Calculated properties

hexagonal pentatitanium trisilicide (space group #193), oxygen trapped by the titanium vacancy, the lowest of the inequivalent Ti sites, O next to 5 Ti, including the vacancy's formation, O taken from O2 gas, removed Ti referred to the pure element / PBEsol on rescaled r2SCAN geometries (remark: not checked against measurements; a site further from the vacancy may bind it more) / heat of solution without zero-point correction: -2.08 eV / solution energy E_sol with r²SCAN ZPE: -2.05 eV
cubic nickel monoaluminide (space group #221), Al-site Hf / r2SCAN (remark: not checked against measurements) / E_sol(Hf), μ_Hf = E_bulk(Hf), μ_Al = E_bulk(Al): 0.92 eV
tetragonal copper dialuminide (space group #140), interstitial F atom, lowest-energy site, F coordinated by 2 Al, relative to gas-phase F2 / RPBE on rescaled r2SCAN geometries (remark: not checked against measurements) / heat of solution without zero-point correction: -2.66 eV / solution energy E_sol with r²SCAN ZPE: -2.63 eV
a-SiC:H with 42 at.% H (modeled as Si40C44H60), one HCl molecule, lowest-energy interstitial site of one cell, centre 2.29 Å from the nearest pristine host atom, shortest contact with the host H···C 1.70 Å / r2SCAN on r2SCAN+rVV10 geometries (remark: not checked against measurements; the glass is a bond-switching model; for the intact gas, which may also react with the glass) / incorporation energy relative to the isolated gas species (negative if bound): 0.16 eV
added ruthenium atom in amorphous silicon oxycarbide with 9% C and no H, q = +2, E_F = E_g/2 above the VBM, average of the lowest-energy sites of all cells / DD-PBE0 on r2SCAN geometries (remark: not checked against measurements; the glass is a bond-switching model; this method may prefer other sites) / dissolution energy with respect to a free Ru atom: 0.25 eV
cubic ruthenium aluminide (space group #221), Al-site Ni / RPBE on r2SCAN geometries (remark: not checked against measurements) / E_sol(Ni), μ_Ni = E_bulk(Ni), μ_Al = E_bulk(Al): 1.79 eV
Al2SiO5 in non-crystalline form, one Ar atom, lowest-energy interstitial site of one cell, centre 2.45 Å from the nearest pristine host atom, shortest contact with the host Ar···O 2.71 Å / PBE0-D3(BJ) on r2SCAN+rVV10 geometries (remark: not checked against measurements; a learned potential made the glass) / incorporation energy relative to the isolated gas species (negative if bound): 0.82 eV
W2C (space group P-31m), Si on W's site, rich limits set by the pure elements or spontaneous vacancies, ignoring other compounds / PBEsol on r2SCAN geometries (remark: not checked against measurements) / Si impurity formation energy in the W-rich limit, referenced to bulk Si: 1.74 eV / Si impurity formation energy in the C-rich limit, referenced to bulk Si: 1.64 eV
orthorhombic titanium disilicide (space group #70), Ti-site Rh, Δμ_i ≤ 0 and vacancy E_f ≥ 0 as the only bounds on the rich limits, no limits from other compounds / optB86b-vdW on r2SCAN geometries (remark: not checked against measurements) / Rh impurity formation energy in the Ti-rich limit, referenced to bulk Rh: 0.64 eV / Rh impurity formation energy in the Si-rich limit, referenced to bulk Rh: -1.01 eV
single In interstitial in bond-switching amorphous SiO2 of ordinary density, q = +3, E_F = E_g/2 above the VBM, average of the lowest-energy sites of all cells / PBEsol on r2SCAN geometries (remark: not checked against measurements; the glass is a bond-switching model) / solution energy with respect to elemental bulk In: 7.12 eV / dissolution energy with respect to a free In atom: 4.40 eV
Al interstitial in carbon-doped oxide (SiCOH) with CH3:Si = 2:3, q = +2, E_F = E_g/2 above the VBM, average of the lowest-energy sites of all cells / PBEsol on r2SCAN geometries (remark: not checked against measurements; the glass is a bond-switching model) / solution energy with respect to elemental bulk Al: 3.50 eV / dissolution energy with respect to a free Al atom: -0.30 eV
an extra Sr atom in amorphous Al2O3, charge 0, mean over cells' lowest sites / r2SCAN (remark: not checked against measurements; a learned potential made the glass; charge or spin leaves the guest in some cells; the glass settled further in some cells) / solution energy with respect to elemental bulk Sr: 0.38 eV / dissolution energy with respect to a free Sr atom: -1.45 eV
tetragonal dimolybdenum nitride (space group #141), Mo-site Ta / r2SCAN (remark: not checked against measurements; the host's order may not be its lowest; the perfect host can distort, which makes this less sure) / E_sol(Ta), μ_Ta = E_bulk(Ta), μ_Mo = E_bulk(Mo): -1.19 eV
CoAl (space group Pm-3m), B trapped at a vacancy of Al, B next to 8 Co and 6 Al, including the vacancy's formation, B taken from α-rhombohedral B, removed Al referred to the pure element / r2SCAN (remark: not checked against measurements; run without spin, though r2SCAN would give the crystal moments) / heat of solution without zero-point correction: 2.25 eV
amorphous MgSiO3 with one added Al atom, q = +3, E_F = E_g/2 above the VBM, average of the lowest-energy sites of all cells / DD-PBE0 on r2SCAN geometries (remark: not checked against measurements; a learned potential made the glass) / dissolution energy with respect to a free Al atom: -7.41 eV
amorphous SiOCN with 11% H (modelled as Si40O40N18C10H14), one NH3 molecule, at one cell's lowest site, centred 2.33 Å from the nearest atom of the undisturbed glass, closest contact N to Si 2.01 Å / r2SCAN+rVV10 (remark: not checked against measurements; the glass is a bond-switching model) / incorporation energy relative to the isolated gas species (negative if bound): -0.89 eV / zero-point energy correction to the solution energy: 0.16 eV
cubic titanium monocarbide (space group #225), C-site Si, Δμ_i ≤ 0 and vacancy E_f ≥ 0 as the only bounds on the rich limits, no limits from other compounds / r2SCAN (remark: not checked against measurements) / Si impurity formation energy in the Ti-rich limit, referenced to bulk Si: 2.79 eV / Si impurity formation energy in the C-rich limit, referenced to bulk Si: 3.59 eV
W2N (space group I41/amd), Ta on W's site / r2SCAN (remark: not checked against measurements; the host's order may not be its lowest; the ideal crystal is unstable in this method) / E_sol(Ta), μ_Ta = E_bulk(Ta), μ_W = E_bulk(W): -1.52 eV
cubic RuTi (space group #221), hydrogen trapped by the ruthenium vacancy, H coordination: 1 Ru + 4 Ti, incl. E_f of the Ru vacancy, μ_H from H2(g), μ_Ru from elemental Ru / r2SCAN (remark: not checked against measurements) / heat of solution without zero-point correction: 2.40 eV / dissolution energy including zero-point vibrational energy: 2.46 eV
hydrogenated amorphous silicon carbonitride (SiCN:H) with 21% H (modelled as Si46N32C26H28), one Kr atom, at one cell's lowest site, centred 2.36 Å from the nearest atom of the undisturbed glass, closest contact Kr to H 2.42 Å / PBE0-D3(BJ) on r2SCAN+rVV10 geometries (remark: not checked against measurements; the glass is a bond-switching model; bonds of the glass change; counted from a lower form of the glass) / incorporation energy relative to the isolated gas species (negative if bound): -0.31 eV
Ir (space group Fm-3m), O trapped at a vacancy, O next to 3 Ir, including the vacancy's formation, O taken from H2O with release of H2 / r2SCAN (remark: not checked against measurements) / heat of solution without zero-point correction: 4.35 eV / dissolution energy including zero-point vibrational energy: 4.14 eV
amorphous Ta50C25N25 with one added Sn atom, inserted into the largest voids, then relaxed, average over sites / r2SCAN (remark: not checked against measurements; a learned potential made the glass; the glass settled further at some sites) / solution energy with respect to elemental bulk Sn: 2.21 eV
amorphous Ti42C17N41 with one added Mg atom, inserted into the largest voids, then relaxed, average over sites / RPBE on r2SCAN geometries (remark: not checked against measurements; a learned potential made the glass) / solution energy with respect to elemental bulk Mg: -0.46 eV
TiN (space group Fm-3m), He trapped at a vacancy of Ti, He next to 6 N, including the vacancy's formation, He taken from He gas, removed Ti referred to the pure element / PBEsol on rescaled r2SCAN geometries (remark: not checked against measurements) / heat of solution without zero-point correction: 4.71 eV / solution energy E_sol with r²SCAN ZPE: 4.82 eV
excess Bi atom dissolved in fluorosilicate glass (SiOF) at 7% F, q = +1, E_F = E_g/2 above the VBM, average of the lowest-energy sites of all cells / PBEsol on r2SCAN geometries (remark: not checked against measurements; the glass is a bond-switching model) / solution energy with respect to elemental bulk Bi: 3.01 eV / dissolution energy with respect to a free Bi atom: 0.11 eV
tetragonal titanium trialuminide (space group #139), Al-site Mg, most stable of the symmetry-inequivalent sites / optB86b-vdW on r2SCAN geometries (remark: not checked against measurements) / E_sol(Mg), μ_Mg = E_bulk(Mg), μ_Al = E_bulk(Al): 0.98 eV
orthorhombic nickel monosilicide (space group #62), Ni-site Ge / r2SCAN (remark: not checked against measurements) / E_sol(Ge), μ_Ge = E_bulk(Ge), μ_Ni = E_bulk(Ni): 3.64 eV
cubic hafnium mononitride (space group #225), N-site Pt, Δμ_i ≤ 0 and vacancy E_f ≥ 0 as the only bounds on the rich limits, no limits from other compounds / PBEsol on r2SCAN geometries (remark: not checked against measurements) / Pt impurity formation energy in the Hf-rich limit, referenced to bulk Pt: 2.98 eV / Pt impurity formation energy in the N-rich limit, referenced to bulk Pt: 4.88 eV
amorphous Mo2C with one added Cu atom, inserted into the largest voids, then relaxed, average over sites / PBEsol on r2SCAN geometries (remark: not checked against measurements; a learned potential made the glass) / solution energy with respect to elemental bulk Cu: 1.10 eV
borophosphosilicate glass with a 3:2:14 molar ratio of boron to phosphorus to silicon (model composition Si28B6P4O75), one N2 molecule, lowest-energy interstitial site of one cell, centre 2.82 Å from the nearest pristine host atom, shortest contact with the host N···O 2.91 Å / rev-vdW-DF2 on r2SCAN+rVV10 geometries (remark: not checked against measurements; the glass is a bond-switching model) / incorporation energy relative to the isolated gas species (negative if bound): -0.16 eV
tetragonal molybdenum disilicide (space group #139), Si-site W, Δμ_i ≤ 0 and vacancy E_f ≥ 0 as the only bounds on the rich limits, no limits from other compounds / optB86b-vdW on r2SCAN geometries (remark: not checked against measurements; may not be converged with the cell's size) / W impurity formation energy in the Mo-rich limit, referenced to bulk W: 2.81 eV / W impurity formation energy in the Si-rich limit, referenced to bulk W: 3.50 eV
Ge dissolved interstitially in a-SiCN:H with 39% H, q = +2, E_F = E_g/2 above the VBM, average of the lowest-energy sites of all cells / PBEsol on r2SCAN geometries (remark: not checked against measurements; the glass is a bond-switching model) / solution energy with respect to elemental bulk Ge: 3.43 eV / dissolution energy with respect to a free Ge atom: -0.72 eV